Calculated properties

With SCAN, we obtain for NaLiAl2Se4 (space group I-4) (remark: doubtful: it includes the strain energy of another functional's geometry) an E_form of -1.21 eV per atom.
Calculations on SnGeSeTe (space group P21/m) with rVV10 yield a lowest q = 0 optical phonon frequency ν_opt (minus sign if imaginary) of 24.35 cm^-1.
Calculations on PbAl2ZrO6 (space group P-3m1) with DFT-r2SCAN yield an E_form of -2.79 eV per atom.
With DFT-r2SCAN, we obtain for KAlS3 (space group Cmc21) an ε∞ (isotropic average) of 5.962 and an isotropically averaged refractive index n(λ → ∞) of 2.442.